ZnSn4MgO6, neutral point defect Mg_Sn (site 3 of 4) in a sheet, 36 atoms per supercell by DFT-PBEsol (remark: doubtful) -> CBM depth below vacuum 2.65 eV
Hf3Pd2Al3 in P-62m by HSE12s -> calculated electronic band gap 0.00 eV
SrNi2Ge2 in I4/mmm, (101) surface, 7.6 Å film by DFT-PBEsol -> WF 4.32 eV
Fe2Y3B2N3 in I4/mmm by PET-OMat-S (machine-learned potential) -> polycrystalline shear modulus in the Voigt-Reuss-Hill approximation 108.5 GPa, Young's modulus E in the Hill approximation 268.4 GPa, elastic stiffness c11 290.3 GPa, elastic stiffness c12 132.2 GPa, elastic stiffness c13 85.31 GPa, elastic stiffness c33 340.9 GPa
SnMnSe4 in P-1 by DFT-r2SCAN -> density of states N(E) averaged over approximately EF ± 0.4 eV 0.229 states/eV per atom, spin polarization near EF 33.80 %, maximum site-projected spin moment 3.441 μ_B
Ni5Ge2 in Cccm, neutral point defect Ni_Ge, supercell of 28 atoms, under nickel-rich conditions by mBEEF (remark: doubtful: it includes the strain energy of another functional's geometry) -> formation enthalpy 0.80 eV
InSrBF6 in P1, freestanding sheet, 1 monolayer by DFT-HSE06 -> calculated minimum direct energy gap 4.398 eV
MnCoGe in P-62m, (10-10) surface, 10.5 Å film by DFT-r2SCAN -> magnetic moment per atom 1.66 μ_B/atom
Bi2CoLa4 in I4/mmm, (100) slab, 12.4 Å slab by DFT-r2SCAN -> nearest-neighbor distance averaged over all atoms 2.894 angstrom, height difference between the highest and lowest nuclei in the film 10.47 angstrom, min. internuclear distance 2.342 angstrom
Ni3Fe2Hf in Imm2 by DFT-HSE06 -> calculated electronic band gap 0.00 eV
IrNb, slab cut parallel to the (101) plane, ~9 Å thick, outermost Nb replaced by Mn by vdW-DF2 -> WF 4.34 eV
V3Ti2C4 in C2/m, point defect Sn_V (6-fold site), on 1 of 9 sublattice sites by DFT-HSE06 -> density of states N(E) averaged over approximately EF ± 0.4 eV 0.327 states/eV per atom
TlAgO2 in R-3m, (10-10) slab, 9.9 Å slab by DFT-HSE06 -> calculated electronic band gap 0.00 eV
GaInLa2 in Fm-3m, (110) slab, 10.8 Å slab by DFT-r2SCAN -> calculated electronic band gap 0.00 eV
ZnIr4Fe in P4/mmm, (101) slab, 10.5 Å slab by DFT-r2SCAN (remark: not the ground state; doubtful) -> surface energy γ 2.40 J m-2
manganese dioxide, slab cut parallel to the (001) plane, ~10 Å thick, outermost O replaced by Se by DFT-PBEsol -> calculated electronic band gap 0.00 eV
Cr4ZrHf in F-43m, point defect Sc_Hf, on 1 of 4 sublattice sites by MS2 (remark: doubtful: it includes the strain energy of another functional's geometry) -> substitution energy 0.74 eV
Cd2MgSSe2 in Imm2, point defect Bi_Se, on 1 of 10 sublattice sites by MS-PBEl -> total spin magnetic moment of the cell 0.998 μ_B, maximum site-projected spin moment 0.267 μ_B
Ga3In5As8 in Pm, point defect Sn_As (site 4 of 8), on 1 of 16 sublattice sites by DFT-PBEsol (remark: doubtful: the moment doesn't fit the electron count, so bands are partly filled on this k-mesh) -> total spin magnetic moment of the cell 0.614 μ_B, maximum site-projected spin moment 0.111 μ_B
AlAg in Fd-3m, (001) slab, 4.0 Å slab by MS-PBEl (remark: doubtful: it includes the strain energy of another functional's geometry) -> surface energy γ 1.07 J m-2
CuLaO3 in Ama2, (010) slab, 19.0 Å slab by DFT-PBEsol -> CBM depth below vacuum 4.16 eV
PdBaAs in P-6m2, (11-20) slab, 10.8 Å slab by TM -> WF 3.30 eV
GaAlSi2O6 in P31m by MACE-MPA-0 (machine-learned potential) -> cell volume per atom 11.6 Å^3/atom
RuCo2Ni2 in C2/m, (100) surface, 7.2 Å film by optPBE-vdW -> calculated electronic band gap 0.00 eV